Relaxed structures from a DFT study of the reaction Ge-O + NH3 → Ge-NH2 + H-O of one molecule with one Ge-O bond in amorphous GeO2

They can include metastable forms, forms that only their symmetry keeps from distorting, and reference structures, such as a clean host or a free molecule. Many lattices were held, and may come from another functional. Learned potentials proposed many of the starting structures, and made any amorphous part.

A cell of the film after the gas was taken out (36 Ge and 72 O atoms), relaxed in r2SCAN+rVV10:
108
Lattice="11.4426 -0.0676 -0.373 -0.0677 12.4195 0.459 -0.3731 0.459 12.6983" pbc="T T T"
O 6.039 0.039 -0.03
O 3.701 7.53 0.156
O 10.082 7.931 0.69
Ge 9.878 11.497 0.718
O 1.067 2.737 0.848
O 3.074 10.259 0.807
Ge 11.099 1.699 0.875
O 9.665 2.715 1.015
Ge 7.478 5.851 1.341
O 6.124 6.968 1.29
Ge 7.033 0.08 1.408
O 7.197 4.168 1.61
O 11.071 10.654 1.701
O 8.698 12.221 1.787
O 0.972 6.023 1.961
Ge 8.278 2.872 2.091
O 1.622 8.681 2.138
O 7.041 1.628 2.213
Ge 9.473 7.925 2.337
O 8.66 9.451 2.528
Ge 2.761 9.96 2.52
O 8.539 6.464 2.597
O 0.038 0.919 2.771
O 6.334 11.189 2.84
Ge 0.975 7.375 3.087
O 4.149 9.282 3.302
O 10.854 7.734 3.385
O 2.053 11.286 3.417
Ge 0.314 11.619 3.435
O 9.028 3.182 3.644
Ge 7.474 10.119 3.635
O 6.663 8.738 4.286
O 1.994 7.396 4.517
O 11.15 10.852 4.55
O 6.976 4.864 4.633
Ge 4.969 8.471 4.596
O 4.861 6.718 4.709
O 8.245 11.068 4.876
Ge 8.258 3.758 5.096
O 0.856 5.242 5.683
Ge 6.082 5.923 5.691
Ge 9.798 11.051 5.66
O 7.487 2.372 5.847
O -0.09 2.667 5.844
O 9.897 0.193 5.979
O 9.454 4.583 6.1
Ge 1.357 6.869 6.074
O 1.336 0.341 6.211
Ge 11.171 4.177 6.206
O 4.649 9.147 6.184
O 7.193 7.068 6.42
O -0.115 7.645 6.584
Ge -0.127 1.175 6.757
O 9.811 9.835 6.914
O 5.293 5.033 6.985
O 2.163 9.99 7.087
O 2.671 7.192 7.193
Ge 6.664 2.054 7.343
O 4.901 2.155 7.311
Ge 3.414 8.779 7.361
Ge 10.559 8.387 7.536
O 7.075 0.388 7.674
Ge 2.002 11.6 7.753
O 11.166 1.544 8.09
Ge 7.603 7.328 8.103
O 0.305 4.34 8.247
O 9.341 7.312 8.187
O 3.518 12.192 8.373
Ge 3.849 1.415 8.503
O 2.423 2.414 8.542
O 7.062 3.319 8.523
Ge 5.965 4.71 8.58
O 6.91 8.854 8.601
O 4.065 8.811 8.977
O 0.795 11.496 9.022
Ge 0.81 2.859 9.065
O 6.918 6.078 9.146
O 0.226 8.711 9.247
O 8.672 11.071 9.533
O 4.565 4.445 9.607
Ge 5.606 9.227 9.706
Ge 7.187 11.983 9.659
O 5.82 10.936 10.045
O 4.496 1.227 10.119
Ge 0.724 10.146 10.126
O 7.329 0.827 10.432
O 8.922 8.502 10.742
O 0.606 3.085 10.773
O 2.289 9.998 10.898
Ge 9.322 10.203 10.905
O 11.026 10.559 10.999
Ge 5.865 1.428 11.193
O 5.7 8.394 11.242
Ge 4.615 4.18 11.353
O 5.999 3.123 11.646
O 10.458 6.168 11.826
O 3.211 3.288 11.933
Ge 9.196 7.357 12.048
Ge 1.524 3.757 12.106
O 1.67 5.505 12.162
O 4.862 5.689 12.151
O 10.433 0.946 12.313
O 0.775 8.312 12.315
O 8.613 10.932 12.333
O 7.751 6.458 12.395
Ge 4.902 7.408 12.442
Ge 2.23 9.311 12.524
Ge 0.581 6.664 12.889

A cell of the film with the gas or its products, at a minimum along the reaction's path (36 Ge, 3 H, 1 N and 72 O atoms), relaxed in r2SCAN+rVV10:
112
Lattice="11.8712 0.3366 -0.1429 0.3368 11.5012 -0.1644 -0.1429 -0.1642 11.8324" pbc="T T T"
Ge 5.86 9.633 -0.098
O 8.345 4.451 -0.019
O 2.386 9.674 0.015
Ge 3.239 8.164 0.205
O 5.641 3.623 0.28
O 3.223 2.108 0.507
O 10.558 2.778 0.529
O 7.355 9.841 0.747
Ge 9.011 5.906 0.763
O 4.868 8.482 0.776
O 7.844 1.905 1.018
Ge 12.03 11.349 1.007
O 1.191 3.619 1.332
O 10.344 11.656 1.335
O 2.49 7.198 1.441
Ge 6.597 2.997 1.569
Ge 11.362 3.918 1.635
O 7.692 6.719 1.589
Ge 2.024 2.103 1.78
O 10.393 5.374 1.753
O 0.981 0.699 1.857
O 4.863 5.798 2.064
O 0.329 9.604 2.219
Ge 8.773 1.071 2.261
O 9.395 8.857 2.32
Ge 7.909 9.786 2.408
O 5.53 2.004 2.543
Ge 6.539 5.839 2.631
O 7.213 4.236 2.658
Ge 3.502 6.685 2.774
O 8.14 11.421 2.972
Ge 10.954 9.181 3.066
O 11.726 3.246 3.232
O 2.837 2.007 3.352
O 11.563 7.565 3.354
O 9.146 2.247 3.481
O 4.176 8.098 3.58
O 6.711 9.357 3.599
O 2.274 5.863 3.742
Ge 4.459 2.487 3.815
O 6.581 6.587 4.223
O 4.482 4.186 4.298
Ge 10.524 2.794 4.397
Ge 5.75 8.139 4.357
Ge 1.012 6.803 4.547
O 10.591 10.053 4.569
O 9.982 4.278 5.16
O 1.748 8.286 5.174
H 2.976 11.142 5.163
O 5.031 1.696 5.308
O 11.091 1.619 5.572
O 7.25 3.458 5.554
H 4.015 0.435 5.846
O 0.234 5.829 5.786
H 4.26 10.297 5.838
Ge 3.947 4.643 5.921
O 3.913 6.383 5.883
N 3.702 11.157 5.882
O 5.456 8.655 6.02
Ge 8.71 4.046 6.33
O 2.346 4.059 6.25
Ge 10.298 9.662 6.262
Ge 6.015 2.622 6.475
O 9.034 8.44 6.554
Ge 1.444 8.878 6.814
O 11.642 8.736 6.918
Ge 1.081 4.97 7.046
O 8.317 5.599 7.014
Ge 4.385 7.638 7.005
O 1.398 10.599 7.024
O 9.92 11.219 7.017
Ge 10.295 1.339 7.138
O 4.981 3.896 7.125
O 9.154 2.685 7.383
O 3.027 8.565 7.612
O 6.653 1.516 7.658
O 2.187 1.59 7.674
Ge 9.013 7.07 7.673
Ge 2.888 11.359 7.73
O 0.145 3.727 7.823
O 1.798 6.186 8.118
O 5.25 6.79 8.241
O 4.558 10.926 8.3
O 11.38 1.484 8.505
O 10.528 6.684 8.493
Ge 0.854 2.279 8.586
O 7.968 7.444 9.016
Ge 7.099 1.905 9.338
O 0.945 8.625 9.419
O 6.546 3.58 9.479
Ge 6.324 7.248 9.538
O 2.266 11.245 9.503
Ge 1.532 6.961 9.671
O 4.135 1.796 9.821
Ge 4.736 0.158 9.972
O 8.735 1.951 10.026
O 6.475 0.469 10.114
O 10.4 4.287 10.075
Ge 10.636 6.027 10.129
O 5.955 8.846 10.113
O 1.361 2.779 10.191
O 3.713 4.342 10.432
Ge 1.387 10.05 10.393
O 3.076 7.15 10.491
Ge 5.476 4.379 10.624
O 0.433 6.053 10.694
Ge 3.015 2.739 10.772
O 6.085 6.021 10.773
Ge 9.387 3.205 11.04
O 11.851 11.034 11.087
O 9.568 6.756 11.337
O 4.775 10.901 11.373

A cell of the film with the gas or its products, at a minimum along the reaction's path (36 Ge, 3 H, 1 N and 72 O atoms), relaxed in r2SCAN+rVV10:
112
Lattice="11.8712 0.3366 -0.1429 0.3368 11.5012 -0.1644 -0.1429 -0.1642 11.8324" pbc="T T T"
O 8.322 4.428 -0.018
Ge 5.9 9.572 -0.03
O 2.457 9.688 0.015
O 5.642 3.567 0.327
Ge 3.26 8.16 0.303
O 3.185 2.154 0.588
O 10.496 2.742 0.608
Ge 8.954 5.888 0.774
O 7.406 9.752 0.802
O 4.877 8.497 0.9
O 7.796 1.865 1.113
Ge 11.999 11.341 1.055
O 1.09 3.656 1.319
O 10.332 11.643 1.458
O 7.633 6.663 1.622
O 2.492 7.242 1.565
Ge 6.482 2.889 1.68
Ge 11.285 3.929 1.671
O 0.999 0.676 1.809
Ge 1.942 2.174 1.826
O 10.314 5.375 1.798
O 4.837 5.726 2.16
O 0.33 9.554 2.211
Ge 8.727 1.044 2.354
O 9.41 8.794 2.426
Ge 7.927 9.719 2.478
O 5.438 1.836 2.574
O 7.182 4.141 2.703
Ge 6.527 5.745 2.69
H 3.832 11.169 2.809
Ge 3.506 6.645 2.866
O 8.107 11.358 3.038
Ge 10.993 9.141 3.114
O 11.645 3.235 3.251
O 2.637 2.219 3.413
O 11.545 7.501 3.417
O 9.07 2.172 3.63
O 6.689 9.3 3.646
O 4.216 8.027 3.694
H 5.204 10.955 3.73
N 4.309 11.451 3.667
O 2.266 5.802 3.808
Ge 4.337 2 3.944
O 6.647 6.506 4.267
Ge 10.461 2.828 4.446
O 4.505 3.8 4.375
Ge 5.801 8.04 4.449
H 3.728 11.164 4.462
Ge 1.03 6.79 4.583
O 10.712 10.08 4.59
O 1.741 8.375 4.944
O 9.924 4.335 5.17
O 5.117 1.462 5.484
O 11.086 1.72 5.655
O 7.185 3.56 5.699
Ge 3.911 4.425 5.89
O 3.998 6.186 5.886
O 0.34 6.109 6.053
O 5.556 8.471 6.132
O 2.233 4.026 6.17
Ge 10.517 9.854 6.323
Ge 8.673 4.155 6.384
O 2.539 10.707 6.412
Ge 5.996 2.554 6.537
Ge 1.825 9.106 6.521
O 9.457 8.479 6.659
O 8.39 5.741 7.049
Ge 4.435 7.433 7.033
O 9.857 11.355 6.991
Ge 1.137 4.975 7.134
Ge 10.244 1.469 7.197
O 4.845 3.719 7.211
O 0.22 9.243 7.206
O 9.173 2.848 7.487
O 2.99 8.283 7.578
O 6.774 1.499 7.705
O 2.198 1.63 7.793
Ge 9.153 7.147 7.769
O 0.118 3.75 7.853
Ge 2.962 11.46 7.957
O 5.262 6.67 8.349
O 1.998 5.875 8.374
O 4.59 10.947 8.405
O 11.395 1.49 8.519
O 10.627 6.688 8.62
Ge 0.824 2.336 8.656
O 7.991 7.599 8.991
Ge 7.161 1.908 9.367
O 1.989 11.008 9.366
O 6.555 3.558 9.52
Ge 6.386 7.221 9.563
O 0.832 8.358 9.65
Ge 1.611 6.778 9.818
O 4.049 1.718 9.9
Ge 4.822 0.166 10.09
O 8.787 1.915 10.06
O 10.422 4.239 10.137
O 6.532 0.503 10.207
Ge 10.704 5.97 10.233
O 5.931 8.79 10.176
O 1.366 2.784 10.259
O 3.767 4.338 10.481
Ge 1.275 9.851 10.453
O 3.14 7.086 10.631
Ge 5.532 4.367 10.698
O 0.505 5.864 10.847
O 6.199 5.997 10.82
Ge 3.024 2.77 10.853
Ge 9.381 3.179 11.091
O 11.79 10.923 11.144
O 9.557 6.723 11.357
O 4.847 10.875 11.463

A cell of the film with the gas or its products, at a minimum along the reaction's path (36 Ge, 3 H, 1 N and 72 O atoms), relaxed in r2SCAN+rVV10:
112
Lattice="11.8712 0.3366 -0.1429 0.3368 11.5012 -0.1644 -0.1429 -0.1642 11.8324" pbc="T T T"
O 2.611 9.737 -0.167
O 8.244 4.305 -0.107
O 5.246 10.998 -0.024
O 5.577 3.737 0.087
O 3.084 2.127 0.283
Ge 3.114 8.117 0.253
Ge 5.949 9.411 0.267
O 10.547 2.818 0.474
Ge 8.791 5.876 0.539
O 4.837 8.086 0.456
O 7.695 1.84 0.821
Ge 11.94 11.372 0.861
O 10.221 11.643 1.019
O 1.099 3.691 1.286
O 10.34 5.537 1.339
Ge 6.542 3.049 1.355
O 7.547 6.678 1.451
Ge 1.939 2.157 1.613
Ge 11.261 4.051 1.558
O 0.801 0.814 1.705
O 2.486 7.643 1.816
O 6.68 9.421 1.818
Ge 8.717 1.079 2.031
O 0.285 9.638 2.065
O 5.338 2.086 2.169
O 4.785 5.891 2.218
O 9.397 8.921 2.258
O 7.086 4.216 2.568
Ge 6.497 5.857 2.627
Ge 8.005 9.811 2.863
O 9.142 2.434 3.01
Ge 3.63 6.989 2.963
Ge 11.012 9.126 2.953
O 8.201 11.536 2.979
O 2.766 2.06 3.163
O 11.605 7.481 3.192
O 11.482 3.733 3.286
Ge 4.442 2.401 3.609
O 4.508 8.297 3.755
O 2.531 6.133 4.058
Ge 10.207 3.024 4.248
O 6.746 6.595 4.203
O 4.458 4.035 4.31
O 7.285 9.384 4.417
O 10.585 10.032 4.417
Ge 1.019 6.927 4.507
Ge 6.043 8.171 4.621
O 5.191 1.349 4.788
O 1.436 8.616 4.836
O 9.3 4.291 5.034
O 10.763 1.742 5.307
O 0.24 6.141 5.893
H 4.459 11.45 5.862
O 6.634 3.291 5.974
Ge 4.024 4.387 5.96
Ge 10.373 9.733 6.136
O 2.31 4.311 6.154
O 9.312 8.315 6.295
O 5.569 8.413 6.298
Ge 8.197 3.956 6.365
Ge 5.682 1.775 6.467
Ge 1.664 8.992 6.548
O 4.838 5.769 6.602
O 2.583 10.426 6.74
O 9.745 11.272 6.762
N 4.529 0.203 6.93
Ge 10.108 1.399 6.918
O 4.331 2.932 7.028
Ge 0.996 5.043 7.031
O 8.006 5.567 7.044
O 2.708 7.607 6.98
O 11.874 9.414 6.994
H 5.495 10.934 7.014
Ge 4.435 7.389 7.175
H 3.418 2.427 7.265
O 9.033 2.737 7.364
O 0.077 3.598 7.432
Ge 8.852 7.06 7.443
O 6.891 1.116 7.614
O 2.308 1.591 7.586
Ge 3.334 11.443 8.01
O 11.397 1.378 8.111
Ge 0.809 2.233 8.312
O 10.322 6.627 8.319
O 1.561 5.705 8.54
O 7.665 7.81 8.471
O 4.807 7.517 8.867
O 4.489 10.382 9.01
Ge 7.225 1.736 9.225
O 6.54 3.367 9.223
O 1.3 8.565 9.294
O 2.031 11.356 9.316
Ge 6.403 7.44 9.615
O 3.991 1.395 9.727
Ge 1.331 6.869 9.801
O 8.842 1.859 9.948
O 1.335 2.789 9.905
O 3.816 4.136 9.972
O 10.341 4.309 9.993
Ge 10.358 6.069 9.985
Ge 5.226 11.465 10.179
O 6.551 0.486 10.258
Ge 5.55 4.302 10.339
Ge 1.467 10.031 10.277
O 6.311 5.876 10.424
Ge 2.985 2.655 10.504
O 11.814 6.77 10.638
O 6.743 8.779 10.699
O 2.66 6.698 10.916
Ge 9.389 3.168 10.956
O 9.037 6.704 10.969
O 11.881 10.88 10.968

A cell of the film after the reaction (36 Ge, 3 H, 1 N and 72 O atoms), relaxed in r2SCAN+rVV10:
112
Lattice="11.8712 0.3366 -0.1429 0.3368 11.5012 -0.1644 -0.1429 -0.1642 11.8324" pbc="T T T"
O 8.281 4.297 -0.051
O 2.544 9.773 -0.126
O 5.092 11.076 -0.134
O 5.617 3.591 0.058
Ge 5.892 9.541 0.153
O 3.117 2.074 0.332
Ge 3.161 8.201 0.321
O 10.563 2.754 0.522
Ge 8.878 5.853 0.596
O 7.811 1.793 0.854
O 4.807 8.406 0.911
Ge 11.972 11.311 0.919
O 7.353 9.717 1.028
O 10.273 11.559 1.217
Ge 6.591 2.951 1.338
O 1.152 3.602 1.37
O 10.394 5.463 1.433
O 7.6 6.636 1.492
Ge 11.307 3.97 1.608
Ge 1.979 2.053 1.665
O 2.432 7.453 1.724
O 0.811 0.751 1.793
Ge 8.739 1.028 2.14
O 5.403 1.938 2.122
O 4.794 5.837 2.122
O 0.33 9.534 2.07
O 9.432 8.787 2.38
O 7.061 4.13 2.567
Ge 6.497 5.774 2.594
Ge 8.004 9.764 2.638
Ge 3.56 6.822 2.909
Ge 11.038 9.104 3.007
O 8.22 11.448 3.046
O 2.846 1.849 3.185
O 9.09 2.369 3.171
O 11.502 3.636 3.332
O 11.596 7.451 3.265
Ge 4.513 2.291 3.556
O 4.345 8.107 3.815
O 2.417 5.946 3.957
O 6.959 9.328 3.967
O 4.381 3.957 4.155
O 6.724 6.497 4.177
Ge 10.217 3.007 4.325
Ge 1.016 6.858 4.541
Ge 5.947 8.043 4.536
O 10.717 10.05 4.47
O 5.394 1.403 4.772
O 1.607 8.498 4.841
O 9.347 4.321 5.083
O 10.819 1.796 5.44
Ge 3.791 4.426 5.718
H 4.003 0.211 5.95
O 6.621 3.449 6.024
O 4.454 5.989 6.004
O 0.244 6.202 5.99
O 2.11 4.206 6.062
O 5.655 8.405 6.237
Ge 10.426 9.78 6.184
Ge 8.217 4.034 6.404
O 9.339 8.387 6.41
Ge 5.671 1.926 6.462
Ge 1.715 9.123 6.48
O 2.423 10.69 6.544
O 9.769 11.302 6.817
N 4.414 0.4 6.868
O 4.266 3.102 6.92
H 5.371 11.104 6.883
Ge 10.094 1.445 7.016
Ge 4.439 7.407 7.043
O 11.952 9.454 6.988
Ge 0.977 5.057 7.098
O 8.073 5.651 7.089
H 3.408 2.61 7.235
O 2.841 8.04 7.316
O 8.986 2.774 7.408
O 11.876 4.058 7.519
O 6.831 1.192 7.605
Ge 8.962 7.1 7.56
O 2.205 1.719 7.658
Ge 2.881 0.036 8.085
O 11.312 1.468 8.278
O 1.833 5.807 8.428
O 10.447 6.624 8.402
Ge 0.738 2.304 8.464
O 5.02 6.857 8.572
O 7.838 7.776 8.714
O 4.409 10.448 8.848
Ge 7.17 1.79 9.226
O 6.492 3.432 9.213
O 1.949 11.286 9.256
O 1.026 8.492 9.473
Ge 6.392 7.297 9.563
O 3.92 1.45 9.692
Ge 1.5 6.831 9.809
O 8.775 1.856 9.977
O 10.34 4.223 10.02
Ge 10.517 5.973 10.043
O 1.301 2.814 10.057
O 3.781 4.181 10.1
Ge 5.143 11.491 10.058
O 6.475 0.517 10.216
Ge 1.392 10.01 10.291
Ge 5.532 4.32 10.396
O 6.126 8.803 10.384
Ge 2.975 2.668 10.583
O 6.306 5.887 10.632
O 0.234 6.07 10.775
O 2.95 6.918 10.799
Ge 9.388 3.112 11.014
O 11.853 10.95 11.01
O 9.248 6.675 11.062

A cell of the film after the gas was taken out (36 Ge and 72 O atoms), relaxed in r2SCAN+rVV10:
108
Lattice="11.8712 0.3366 -0.1429 0.3368 11.5012 -0.1644 -0.1429 -0.1642 11.8324" pbc="T T T"
O 8.349 4.4 -0.051
Ge 5.845 9.623 -0.094
O 2.381 9.722 -0.03
O 5.713 3.533 0.164
Ge 3.205 8.204 0.24
O 10.592 2.735 0.449
O 3.266 2.248 0.546
O 7.36 9.766 0.729
Ge 8.987 5.857 0.752
O 4.83 8.526 0.816
Ge 12.024 11.336 1.046
O 7.89 1.875 1.074
O 1.168 3.616 1.418
Ge 6.572 2.934 1.535
O 2.464 7.24 1.485
O 1.066 0.664 1.643
Ge 11.325 3.853 1.619
O 7.676 6.667 1.589
O 10.46 11.751 1.683
Ge 2.038 2.1 1.783
O 10.351 5.303 1.755
O 4.834 5.762 2.043
O 0.355 9.535 2.168
O 9.422 8.864 2.285
Ge 8.71 1.052 2.396
Ge 7.896 9.715 2.399
O 5.481 1.942 2.474
O 7.175 4.179 2.619
Ge 6.511 5.785 2.624
Ge 3.491 6.661 2.783
O 8.04 11.354 2.971
Ge 10.97 9.179 3.053
O 11.571 3.079 3.184
O 2.81 1.912 3.352
O 11.503 7.533 3.368
O 4.195 8.031 3.625
O 6.759 9.226 3.612
O 8.944 2.164 3.716
O 2.244 5.838 3.743
Ge 4.445 2.345 3.813
O 6.566 6.488 4.227
O 4.425 4.063 4.269
Ge 10.405 2.798 4.429
Ge 5.766 8.059 4.399
Ge 1.002 6.826 4.515
O 10.653 10.105 4.533
O 1.728 8.393 4.901
O 9.91 4.329 5.142
O 5.081 1.552 5.259
O 7.128 3.604 5.635
O 11.066 1.727 5.652
Ge 3.85 4.525 5.872
O 3.907 6.27 5.898
O 0.285 6.116 5.962
O 2.187 4.065 6.113
O 5.538 8.503 6.081
Ge 8.631 4.165 6.331
Ge 10.468 9.854 6.265
Ge 5.955 2.553 6.432
O 2.357 10.784 6.405
Ge 1.769 9.142 6.471
O 9.384 8.491 6.58
O 8.355 5.744 7.013
Ge 4.402 7.524 7.015
O 12.022 9.496 7.002
O 9.847 11.355 6.978
O 4.785 3.698 7.106
Ge 1.084 5.022 7.073
Ge 10.212 1.477 7.183
O 9.076 2.822 7.417
O 6.673 1.48 7.608
O 2.964 8.384 7.55
Ge 9.115 7.168 7.705
O 2.132 1.689 7.793
O 0.079 3.806 7.824
Ge 2.519 0.002 8.093
O 1.955 5.951 8.285
O 5.237 6.722 8.307
O 4.494 10.99 8.353
O 11.327 1.567 8.534
O 10.595 6.724 8.554
Ge 0.769 2.401 8.656
O 7.977 7.635 8.943
Ge 7.123 1.941 9.256
O 6.543 3.608 9.37
O 1.901 11.072 9.362
Ge 6.372 7.272 9.516
O 0.751 8.395 9.616
Ge 1.563 6.829 9.748
O 4.018 1.782 9.826
Ge 4.768 0.218 10.016
O 8.738 1.923 9.982
O 10.371 4.253 10.001
O 6.481 0.553 10.117
O 5.9 8.84 10.112
Ge 10.679 5.977 10.154
O 1.342 2.854 10.255
O 3.773 4.398 10.418
Ge 1.184 9.891 10.421
Ge 5.542 4.405 10.582
O 3.091 7.149 10.554
Ge 3.019 2.837 10.8
O 0.485 5.86 10.756
O 6.221 6.021 10.753
Ge 9.395 3.172 10.997
O 11.688 10.919 11.142
O 9.567 6.699 11.328
O 4.8 10.926 11.388
